Calculated properties

| formula | symmetry | case | theory | result |
|---|---|---|---|---|
| rhombohedral GeI2 | R-3m, rhombohedral | neutral missing Ge atom (VGe) (site 1 of 2), 36-site supercell | r2SCAN+rVV10 | average outward relaxation of the first-neighbor shell around the defect -0.038 Å; maximum host-atom displacement 0.101 Å |
| Ni4Cu3 | I4/mmm | (100) surface, 4.9 Å film | PBEsol | electron work function 4.52 eV |
| rhombohedral PtTe | R-3m, rhombohedral | P atom occupying a Te lattice site (PTe), on 1 of 26 sublattice sites | r2SCAN+D3(BJ) | density of states within about 0.4 eV of the Fermi energy 0.418 states/eV per atom |
| Mg4Au3As | R-3m | - | r2SCAN | density of states within about 0.4 eV of the Fermi energy 0.255 states/eV per atom |